First-principles data

CaTi2Ga4 in I4/mmm, #139, (100) face, 10.2 Å thick by DFT (PBEsol) → density of states within about 0.2 eV of the Fermi level 0.734 states/eV per atom